{"formula": "monoclinic lead neptunium oxide PbNp2O8", "sg": "C2/m", "xc": "r²SCAN", "nearest-neighbour Np–O distance [Å]": 1.80, "nearest-neighbour Pb–O distance [Å]": 2.49}
{"formula": "tetragonal intermetallic ScRu2Be2", "sg": "P4/mbm", "xc": "r²SCAN", "nearest-neighbour spacing d(Be–Be) [Å]": 2.07, "nearest-neighbour Ru–Be distance [Å]": 2.40, "nearest-neighbour Sc–Be distance [Å]": 2.53}
{"formula": "tetragonal La2YCo2B2N3", "sg": "I4/mmm", "xc": "r²SCAN", "nearest-neighbour B–N distance [Å]": 1.50, "nearest-neighbour Co–B distance [Å]": 2.10, "nearest-neighbour Y–N distance [Å]": 2.38, "nearest-neighbour La–N distance [Å]": 2.53}
{"formula": "triclinic Li4BaB2N4", "sg": "P-1", "xc": "r²SCAN", "nearest-neighbour B–N distance [Å]": 1.33, "nearest-neighbour Li–N distance [Å]": 1.96, "nearest-neighbour Ba–B distance [Å]": 2.83}
{"formula": "tetragonal intermetallic CaIn2Ga2", "sg": "I4/mmm", "xc": "r²SCAN", "nearest-neighbour spacing d(Ga–Ga) [Å]": 2.43, "nearest-neighbour In–Ga distance [Å]": 2.80, "nearest-neighbour Ca–Ga distance [Å]": 3.47}
{"formula": "HfZrTiAl", "sg": "I-4m2", "xc": "r²SCAN", "nearest-neighbour Hf–Ti distance [Å]": 2.94, "nearest-neighbour Zr–Al distance [Å]": 2.94}
{"formula": "rhombohedral potassium cerium dysprosium sulfide K4CeDy3S8", "sg": "R-3m", "xc": "r2SCAN+rVV10", "nearest-neighbour Dy–S distance [Å]": 2.76, "nearest-neighbour Ce–S distance [Å]": 2.84, "nearest-neighbour K–S distance [Å]": 3.13}
{"formula": "trigonal cesium cerium bromide CsCe2Br6", "sg": "P-31m", "xc": "r2SCAN+U", "nearest-neighbour Ce–Br distance [Å]": 3.01, "nearest-neighbour Cs–Br distance [Å]": 3.66}
{"formula": "Cu2AuSnSe4", "sg": "I-42m", "xc": "r²SCAN", "nearest-neighbour Cu–Se distance [Å]": 2.40, "nearest-neighbour Au–Se distance [Å]": 2.57, "nearest-neighbour Sn–Se distance [Å]": 2.59}
{"formula": "orthorhombic magnesium nickel iridium germanide Mg2NiIrGe2", "sg": "Ibam", "xc": "r²SCAN", "nearest-neighbour Ni–Ge distance [Å]": 2.43, "nearest-neighbour Ir–Ge distance [Å]": 2.51, "nearest-neighbour Mg–Ge distance [Å]": 2.75}
{"formula": "monoclinic cesium gallium chromium oxide CsGaCr2O8", "sg": "C2/m", "xc": "r²SCAN", "nearest-neighbour Cr–O distance [Å]": 1.60, "nearest-neighbour Ga–O distance [Å]": 1.96, "nearest-neighbour Cs–O distance [Å]": 3.15}
{"formula": "triclinic Fr2(O2)F6", "sg": "P1", "xc": "r²SCAN", "nearest-neighbour spacing d(O–O) [Å]": 1.16, "nearest-neighbour spacing d(F–F) [Å]": 1.66, "nearest-neighbour O–F distance [Å]": 1.70, "nearest-neighbour Fr–F distance [Å]": 3.01}
{"formula": "monoclinic Ra2Ti6O11N2", "sg": "Cm", "xc": "r²SCAN", "nearest-neighbour Ti–O distance [Å]": 1.81, "nearest-neighbour Ti–N distance [Å]": 1.91, "nearest-neighbour Ra–O distance [Å]": 2.73}
{"formula": "LaYPd2Ga2", "sg": "P-3m1", "xc": "r²SCAN", "nearest-neighbour Pd–Ga distance [Å]": 2.60, "nearest-neighbour Y–Pd distance [Å]": 3.05, "nearest-neighbour La–Ga distance [Å]": 3.30}
{"formula": "tetragonal barium gallium germanide BaGa4Ge3", "sg": "P4/mmm", "xc": "r²SCAN", "nearest-neighbour spacing d(Ga–Ga) [Å]": 2.55, "nearest-neighbour spacing d(Ge–Ge) [Å]": 2.58, "nearest-neighbour Ga–Ge distance [Å]": 2.68, "nearest-neighbour Ba–Ga distance [Å]": 3.41}
{"formula": "Sc3Ni4Al2", "sg": "C2/m", "xc": "r²SCAN", "nearest-neighbour Ni–Al distance [Å]": 2.39, "nearest-neighbour spacing d(Ni–Ni) [Å]": 2.43, "nearest-neighbour Sc–Ni distance [Å]": 2.56}
{"formula": "rhombohedral HgZn3(CO3)4", "sg": "R32", "xc": "r²SCAN", "nearest-neighbour C–O distance [Å]": 1.28, "nearest-neighbour Zn–O distance [Å]": 2.04, "nearest-neighbour Hg–O distance [Å]": 2.39}
{"formula": "trigonal potassium aluminum fluoride K2AlF6", "sg": "P-3m1", "xc": "r²SCAN", "nearest-neighbour Al–F distance [Å]": 1.80, "nearest-neighbour K–F distance [Å]": 2.79}
{"formula": "Hf2Pd2Ag", "sg": "P4/mbm", "xc": "r²SCAN", "nearest-neighbour Hf–Pd distance [Å]": 2.69, "nearest-neighbour Pd–Ag distance [Å]": 2.94}
{"formula": "monoclinic C12H12Cl2CuN8O8", "sg": "C2/m", "xc": "r2SCAN+rVV10", "nearest-neighbour N–H distance [Å]": 1.02, "nearest-neighbour C–H distance [Å]": 1.08, "nearest-neighbour C–N distance [Å]": 1.32, "nearest-neighbour spacing d(C–C) [Å]": 1.37, "nearest-neighbour O–Cl distance [Å]": 1.44, "nearest-neighbour Cu–N distance [Å]": 1.99}
{"formula": "rhombohedral scandium manganese boride Sc3Mn7B2", "sg": "R-3m", "xc": "r²SCAN", "nearest-neighbour Mn–B distance [Å]": 2.10, "nearest-neighbour spacing d(Mn–Mn) [Å]": 2.55, "nearest-neighbour Sc–B distance [Å]": 2.99, "nearest-neighbour Sc–Mn distance [Å]": 2.99}
{"formula": "orthorhombic intermetallic Sc2InGa", "sg": "Pmma", "xc": "r²SCAN", "nearest-neighbour Sc–Ga distance [Å]": 2.86, "nearest-neighbour Sc–In distance [Å]": 3.01}
{"formula": "monoclinic lithium zinc gallium chloride LiZn2GaCl6", "sg": "C2/c", "xc": "r2SCAN+rVV10", "nearest-neighbour Zn–Cl distance [Å]": 2.24, "nearest-neighbour Li–Cl distance [Å]": 2.32, "nearest-neighbour Ga–Cl distance [Å]": 2.91}
{"formula": "AlPoI", "sg": "P21/c", "xc": "r2SCAN+rVV10", "nearest-neighbour Al–I distance [Å]": 2.53, "nearest-neighbour Al–Po distance [Å]": 2.74}
{"formula": "CuPSe2", "sg": "Pnma", "xc": "r²SCAN", "nearest-neighbour P–Se distance [Å]": 2.19, "nearest-neighbour Cu–Se distance [Å]": 2.40}
{"formula": "TaIrGa", "sg": "P-6m2", "xc": "r²SCAN", "nearest-neighbour Ir–Ga distance [Å]": 2.49, "nearest-neighbour spacing d(Ta–Ta) [Å]": 2.84}
{"formula": "monoclinic intermetallic Pt5Ga", "sg": "C2/m", "xc": "r²SCAN", "nearest-neighbour Pt–Ga distance [Å]": 2.69}
{"formula": "tetragonal intermetallic MnFeIr6", "sg": "P4/mmm", "xc": "r²SCAN", "nearest-neighbour Fe–Ir distance [Å]": 2.69, "nearest-neighbour spacing d(Ir–Ir) [Å]": 2.69, "nearest-neighbour Mn–Ir distance [Å]": 2.70}
{"formula": "La3PtBi", "sg": "Pnma", "xc": "r2SCAN+rVV10", "nearest-neighbour La–Pt distance [Å]": 2.95, "nearest-neighbour La–Bi distance [Å]": 3.26}
{"formula": "monoclinic rubidium thallium silver bromide Rb2TlAgBr6", "sg": "P21/c", "xc": "r2SCAN+rVV10", "nearest-neighbour Ag–Br distance [Å]": 2.74, "nearest-neighbour Tl–Br distance [Å]": 2.77, "nearest-neighbour Rb–Br distance [Å]": 3.43}
{"formula": "tetragonal intermetallic Sr2IrPd3Sn4", "sg": "P-4m2", "xc": "r²SCAN", "nearest-neighbour Ir–Sn distance [Å]": 2.65, "nearest-neighbour Pd–Sn distance [Å]": 2.65, "nearest-neighbour Sr–Pd distance [Å]": 3.47}
{"formula": "hexagonal intermetallic CoIr", "sg": "P-6m2", "xc": "r²SCAN", "nearest-neighbour Co–Ir distance [Å]": 2.60}